{"compound": "rhombohedral Li7NbO6", "space_group": "R3, rhombohedral", "system": "+2% biaxial strain in (11-20), no Poisson relaxation", "method": "DFT-r2SCAN", "average nearest-neighbour interatomic distance [Å]": 1.938, "d_min(O–first shell) [Å]": 1.877, "d_max from O to its first coordination shell [Å]": 2.104}
{"compound": "orthorhombic Mn5Pt", "space_group": "Cmmm, orthorhombic", "system": "[001], [100] shear strain component = +2.25%", "method": "DFT-PBEsol", "average nearest-neighbour interatomic distance [Å]": 2.477, "d_min(Pt–first shell) [Å]": 2.524, "d_max from Pt to its first coordination shell [Å]": 2.591}
{"compound": "2H-CuCrO2", "system": "90° spiral magnetic order", "method": "DFT-PBEsol", "average nearest-neighbour interatomic distance [Å]": 1.870}
{"compound": "monoclinic Sr2BiNbO6", "space_group": "C2/m, monoclinic", "system": "fixed Ba2BiNbO6 cell", "method": "DFT-r2SCAN", "average nearest-neighbour interatomic distance [Å]": 2.170, "mean Sr-site bond distance (CN = 5) [Å]": 2.639}
{"compound": "rhombohedral GeI3", "space_group": "R-3, rhombohedral", "system": "fixed SiI3 cell", "method": "HSE06+D3", "average nearest-neighbour interatomic distance [Å]": 2.498, "mean Ge-site bond distance (CN = 4) [Å]": 2.498}
{"compound": "tetragonal Pt5InGe", "space_group": "P4/mmm, tetragonal", "system": "+1.5% biaxial strain in (001), no Poisson relaxation", "method": "DFT-r2SCAN", "average nearest-neighbour interatomic distance [Å]": 2.634, "d_min(In–first shell) [Å]": 2.865, "d_max from In to its first coordination shell [Å]": 2.886}
{"compound": "Zr2NbSi2", "space_group": "P4/mbm", "system": "-3.6% uniaxial strain along [110], other dimensions held", "method": "DFT-r2SCAN", "average nearest-neighbour interatomic distance [Å]": 2.551, "d_min(Zr–first shell) [Å]": 2.650, "d_max from Zr to its first coordination shell [Å]": 2.799}
{"compound": "hexagonal CsMnBr3", "space_group": "P63/mmc, hexagonal", "system": "+2% biaxial strain in (0001), no Poisson relaxation", "method": "DFT-PBEsol", "remark": "not the ground state", "average nearest-neighbour interatomic distance [Å]": 2.897, "d_min(Mn–first shell) [Å]": 2.659, "d_max from Mn to its first coordination shell [Å]": 2.659}
{"compound": "RbCrSe2O8", "space_group": "P-3", "system": "spins up-up-down", "method": "DFT-PBEsol", "average nearest-neighbour interatomic distance [Å]": 1.803}
{"compound": "tetragonal La2Ir3CuGa4", "space_group": "P-4m2, tetragonal", "system": "+2% biaxial strain in (110), no Poisson relaxation", "method": "DFT-r2SCAN", "average nearest-neighbour interatomic distance [Å]": 2.685, "d_min(La–first shell) [Å]": 3.243, "d_max from La to its first coordination shell [Å]": 3.433}
{"compound": "trigonal CaFeTeO6", "space_group": "P312, trigonal", "system": "120° spiral magnetic order", "method": "DFT-PBEsol", "average nearest-neighbour interatomic distance [Å]": 1.939}
{"compound": "orthorhombic CSi5", "space_group": "C222, orthorhombic", "system": "+4.5% biaxial strain in (010), no Poisson relaxation", "method": "DFT-r2SCAN", "average nearest-neighbour interatomic distance [Å]": 2.169, "d_min(Si–first shell) [Å]": 2.064, "d_max from Si to its first coordination shell [Å]": 2.404}
{"compound": "monoclinic GeSi3O8", "space_group": "P2/m, monoclinic", "system": "fixed SnSi3O8 cell", "method": "DFT-r2SCAN", "average nearest-neighbour interatomic distance [Å]": 1.830, "mean Ge-site bond distance (CN = 6) [Å]": 1.912}
{"compound": "cubic Pd3In", "space_group": "Pm-3m, cubic", "system": "+3.6% biaxial strain in (110), no Poisson relaxation", "method": "DFT-r2SCAN", "average nearest-neighbour interatomic distance [Å]": 2.832, "d_min(Pd–first shell) [Å]": 2.832, "d_max from Pd to its first coordination shell [Å]": 2.934}
{"compound": "Ba3In2O6", "space_group": "I4/mmm", "system": "+1.5% uniaxial strain along [100], other dimensions held", "method": "DFT-r2SCAN", "average nearest-neighbour interatomic distance [Å]": 2.261, "d_min(Ba–first shell) [Å]": 2.564, "d_max from Ba to its first coordination shell [Å]": 2.800}
{"compound": "rhombohedral PtCuSn6", "space_group": "R-3, rhombohedral", "system": "fixed PtAgSn6 cell", "method": "DFT-PBEsol", "average nearest-neighbour interatomic distance [Å]": 2.688, "mean Cu-site bond distance (CN = 6) [Å]": 2.687}
{"compound": "cubic ZrCu3S4", "space_group": "P-43m, cubic", "system": "-1.5% biaxial strain in (001), no Poisson relaxation", "method": "DFT-r2SCAN", "average nearest-neighbour interatomic distance [Å]": 2.386, "d_min(Cu–first shell) [Å]": 2.384, "d_max from Cu to its first coordination shell [Å]": 2.385}
{"compound": "SrLaRu2Ge2", "space_group": "P4mm", "system": "+4.5% shear strain between [100] and [001]", "method": "DFT-r2SCAN", "average nearest-neighbour interatomic distance [Å]": 2.689, "d_min(Ru–first shell) [Å]": 2.489, "d_max from Ru to its first coordination shell [Å]": 2.518}
{"compound": "orthorhombic Ag2GaSbSe4", "space_group": "Cmme, orthorhombic", "system": "fixed Ag2InSbSe4 cell", "method": "DFT-r2SCAN", "average nearest-neighbour interatomic distance [Å]": 2.722, "mean Ga-site bond distance (CN = 6) [Å]": 2.754}
{"compound": "cubic HfPdNiAl", "space_group": "F-43m, cubic", "system": "fixed HfPdAuAl cell", "method": "DFT-r2SCAN", "average nearest-neighbour interatomic distance [Å]": 2.805, "mean Ni-site bond distance (CN = 8) [Å]": 2.805}
{"compound": "tetragonal TiVO4", "space_group": "I41md, tetragonal", "system": "under uniaxial strain of +2% in the [100] direction, other dimensions fixed", "method": "DFT-r2SCAN", "average nearest-neighbour interatomic distance [Å]": 1.855, "d_min(V–first shell) [Å]": 1.820, "d_max from V to its first coordination shell [Å]": 2.056}
{"compound": "CdZrF6", "space_group": "R-3", "method": "DFT-PBEsol", "remark": "doubtful", "average nearest-neighbour interatomic distance [Å]": 2.028, "unit-cell parameter a [Å]": 5.939, "unit-cell edge length c [Å]": 14.62, "mean Zr-site bond distance (CN = 6) [Å]": 2.001}
{"compound": "Pb2NiF6", "space_group": "P-3m1", "system": "on the lattice of Ba2NiF6", "method": "DFT-HSE06", "average nearest-neighbour interatomic distance [Å]": 2.102, "mean Pb-site bond distance (CN = 12) [Å]": 2.830}
{"compound": "tetragonal FePd5Sb", "space_group": "P4/mmm, tetragonal", "system": "under uniaxial strain of -2.25% in the [110] direction, other dimensions fixed", "method": "DFT-PBEsol", "average nearest-neighbour interatomic distance [Å]": 2.652, "d_min(Sb–first shell) [Å]": 2.638, "d_max from Sb to its first coordination shell [Å]": 2.638}
{"compound": "trigonal GeSb4S7", "space_group": "P-3m1, trigonal", "system": "+1.5% biaxial strain in (0001), no Poisson relaxation", "method": "r2SCAN+rVV10", "average nearest-neighbour interatomic distance [Å]": 2.704, "d_min(S–first shell) [Å]": 2.669, "d_max from S to its first coordination shell [Å]": 2.905}
{"compound": "high-pressure clinoenstatite (MgSiO3)", "space_group": "C2/c, monoclinic", "system": "[001], [010] shear strain component = +3.6%", "method": "DFT-HSE06", "average nearest-neighbour interatomic distance [Å]": 1.695, "d_min(O–first shell) [Å]": 1.585, "d_max from O to its first coordination shell [Å]": 1.685}
{"compound": "trigonal HfPd2Te3Se3", "space_group": "P3m1, trigonal", "system": "fixed PtPd2Te3Se3 cell", "method": "DFT-r2SCAN", "average nearest-neighbour interatomic distance [Å]": 2.636, "mean Hf-site bond distance (CN = 6) [Å]": 2.767}
{"compound": "Co3BSn", "space_group": "Pm-3m", "system": "+2.25% shear strain between [001] and [110]", "method": "DFT-r2SCAN", "average nearest-neighbour interatomic distance [Å]": 2.070, "d_min(B–first shell) [Å]": 1.915, "d_max from B to its first coordination shell [Å]": 1.916}
{"compound": "tetragonal MgCd3Te4", "space_group": "I-42m, tetragonal", "system": "+1.5% biaxial strain in (110), no Poisson relaxation", "method": "DFT-HSE06", "average nearest-neighbour interatomic distance [Å]": 2.840, "d_min(Cd–first shell) [Å]": 2.865, "d_max from Cd to its first coordination shell [Å]": 2.875}
{"compound": "orthorhombic Sr2Cu2SiGe5", "space_group": "Amm2, orthorhombic", "system": "fixed Sr2Pd2SiGe5 cell", "method": "DFT-r2SCAN", "average nearest-neighbour interatomic distance [Å]": 2.653, "mean Cu-site bond distance (CN = 5) [Å]": 2.513}
{"compound": "monoclinic Ga6PAs5", "space_group": "C2, monoclinic", "system": "under uniaxial strain of +3% in the [100] direction, other dimensions fixed", "method": "DFT-HSE06", "average nearest-neighbour interatomic distance [Å]": 2.443, "d_min(As–first shell) [Å]": 2.463, "d_max from As to its first coordination shell [Å]": 2.497}
{"compound": "C40 MoSi2", "system": "+1.6% biaxial strain in (10-10), no Poisson relaxation", "method": "DFT-HSE06", "average nearest-neighbour interatomic distance [Å]": 2.577, "d_min(Mo–first shell) [Å]": 2.586, "d_max from Mo to its first coordination shell [Å]": 2.695}